trigonal sodium magnesium copper fluoride NaMgCuF6 (#149)
functional: DFT (PBEsol)
remark: doubtful
hole mass (harmonic mean over directions): 6.935 m_e

triclinic C7NH3Se (#1)
functional: rVV10
volume: 11.7 Å³ per atom

Sr4CaCdPNBi2 (P4mm)
functional: DFT-LDA
volume: 28.4 Å³ per atom

ilmenite-type calcium tin oxide, substitutional Re on the Sn site, 1 of 8 replaced
functional: r²SCAN+D3(BJ)-ATM
substitution energy: 1.60 eV

Sc5In2AlN8 (P2/m), neutral Sc-on-In antisite (site 2 of 2), 32-atom cell, from the pure elements
functional: r²SCAN+D3(BJ)-ATM
defect formation energy: -4.58 eV

tetragonal niobium silicide Nb3Si2 (#127), (101) surface plane, 6.2 Å thick film
functional: DFT (PBEsol)
surface energy: 2.75 J/m²

trigonal FeCoAl intermetallic (#156), neutral Fe antisite on the Co site (Fe_{Co}) (8-fold site), 36-atom simulation cell, with respect to the elemental phases
functional: PET-OMat-S (machine-learned potential)
defect formation energy: 0.47 eV

orthorhombic Ag2CdGeSe2Te2 (#42), (110) surface plane, 15.3 Å thick film
functional: DFT (r2SCAN)
electron affinity: 4.26 eV

tetragonal Ag4Zn3 intermetallic (#139), neutral Ag vacancy (V_{Ag}) (site 1 of 2), Zn-rich environment, 35 atoms per supercell
functional: DFT (r2SCAN)
defect formation energy: 0.48 eV

Sb2OSSe (C2/m)
functional: rVV10
volume: 23.8 Å³ per atom

Cd5ZnS3Se3 (Pm), neutral Cd vacancy (site 4 of 5), 24-atom cell, from the pure elements
functional: DFT (PBEsol)
defect formation energy: 3.49 eV

Au4Si (C2221), (100) surface, 11.7 Å film
functional: DFT (PBEsol)
surface energy: 1.18 J/m²

monoclinic Nb2WS5Se (#8)
functional: HSE06+D3(BJ)
remark: doubtful: it includes the strain energy of another functional's geometry
energy of formation: -1.10 eV per atom

hexagonal titanium nickel silicide TiNiSi (#189), (10-10) surface plane, 15.7 Å thick film
functional: HISS
remark: doubtful: it includes the strain energy of another functional's geometry
surface energy: 2.88 J/m²

monoclinic lutetium zinc oxide Lu2ZnO4 (#12)
functional: DFT (PBEsol)
calculated widest gap near the Fermi level: 2.799 eV
calculated gap between filled and empty levels: 2.799 eV

MgHgZn2Te3Se (P1)
functional: hybrid DFT (HSE06)
mean distance from Se to its 4 nearest neighbours: 2.578 Å

rhombohedral ScSiSe3 (#148), 2D form, 2L
functional: rMS-RPBEl
ionization potential: 6.18 eV

rhombohedral SrMgNiGa intermetallic (#160), neutral Ni antisite on the Mg site (Ni_{Mg}), calculated in a cell of 32 atoms
functional: hybrid DFT (HSE06)
density of states within about 0.4 eV of the Fermi level: 0.501 states/eV per atom

tetragonal Pd9Cu2Zn intermetallic (#123), neutral H interstitial (H_{i}), calculated in a cell of 48 atoms
functional: SOGGA
density of states within about 0.4 eV of the Fermi level: 0.915 states/eV per atom

orthorhombic Mn (#63), (010) surface plane, 13.7 Å thick film
functional: DFT (PBEsol)
density of states within about 0.2 eV of the Fermi level: 1.381 states/eV per atom

tetragonal vanadium antimonide V5Sb4 (#87)
functional: DFT (r2SCAN)
lattice constant a: 9.823 Å
lattice constant c: 3.466 Å
density: 7.365 g/cm³
mean distance to the nearest neighbour: 2.671 Å
shortest distance between two atoms: 2.665 Å
experimental value: a = 9.81, c = 3.5 Å (Ti5Te4 type)

orthorhombic MgZn2S2Se (#44)
functional: GW (G0W0@r²SCAN)
calculated widest gap near the Fermi level: 3.542 eV
calculated gap between filled and empty levels: 3.542 eV

monoclinic tantalum palladium selenide Ta2PdSe6 (#12), As-on-Se substitution (As_{Se}) (site 3 of 3), site fraction 1/30
functional: r²SCAN+D3(BJ)
lattice constant a: 12.52 Å
lattice constant b: 3.379 Å
lattice constant c: 10.50 Å
mean distance from the doped site to its 3 nearest neighbours: 2.628 Å
change in volume per atom: -0.107 %

monoclinic scandium niobium oxide ScNbO4 (#15), (010) surface plane, 15.7 Å thick film
functional: DFT (r2SCAN)
remark: doubtful: the cells may differ in a second way, such as a distortion that only some of them made, so their differences needn't come from the stated change
surface energy: 1.20 J/m²

Ta3W2N5 (P-6m2)
functional: OFR2
density of states within about 0.4 eV of the Fermi level: 0.366 states/eV per atom

tetragonal Ga2GeS (#122)
functional: mBEEF
mean electron mass: 0.08 electron masses

monoclinic V2Se3SH2 (#6)
functional: HSE12
onset of strong absorption (10 per μm): 2.650 eV
reflectance at 589 nm: 37.05 %
refractive index at 589 nm: 4.111
extinction coefficient at 589 nm: 0.004
refractive index at 193 nm: 1.429
extinction coefficient at 193 nm: 2.628

rhombohedral ordered ZnS0.75Te0.25 (#160), neutral Zn vacancy (V_{Zn}) (site 1 of 4), 32-atom simulation cell, with respect to the elemental phases
functional: DFT (r2SCAN)
remark: doubtful
defect formation energy: 2.53 eV

Hf3Ti2W3C4 (P3m1), neutral Hf vacancy (site 2 of 3), 48-atom cell
functional: DFT (r2SCAN)
mean outward shift of the defect site's first shell of neighbours: 0.031 Å
largest shift of a host atom: 0.323 Å

tetragonal Cs2WSBr5 (#107), N-on-S substitution (N_{S}), site fraction 1/4
functional: DFT (PBEsol)
substitution energy: 0.44 eV

VRh6Al (P4/mmm), neutral Al-on-V antisite, 32-atom cell
functional: rMS-RPBEl
density of states within about 0.4 eV of the Fermi level: 0.809 states/eV per atom

tetragonal CoSn4 intermetallic (#142), (110) surface plane, 8.7 Å thick film
functional: HSE12
work function: 4.27 eV